Simulation summary

[DFT-PBEsol] AcZn2PN4 (I-42m), +2.25% biaxial strain in the (100) plane: atomic volume = 13 Å³/atom